Q: What does r2SCAN give for CoGePa (211) in #62 (non-spin-polarized)?
A: The surface energy γ is 1.4 J m⁻².